Q: What does DFT (r2SCAN) give for Al on C's site in C (space group Fd-3m)?
A: The distance from the Al atom to its nearest neighbour, C (charge +1) is 1.76 Å, the displacement of the Al atom from the lattice site (charge +1) is 0.00 Å, the distance from the Al atom to its nearest neighbour, C (charge 0) is 1.74 Å, the displacement of the Al atom from the lattice site (charge 0) is 0.01 Å, the distance from the Al atom to its nearest neighbour, C (charge -1) is 1.76 Å and the displacement of the Al atom from the lattice site (charge -1) is 0.00 Å.